Computed values

At the ωB97M-V/SMD//B3LYP-D4 with no outer waters level, aqueous [Hg(C2HO4)(H2O)5]⁺ (octahedral, singlet, ligand bound by 1 carboxyl O, protonated at carboxyl O; ligand, in any protonation state: oxalate) shows a Wiberg bond order of the Hg–O(carboxyl) bond of 0.16, a WBI_min(Hg–OH2) of 0.10 and a largest Hg–O(water) Wiberg bond index of 0.13.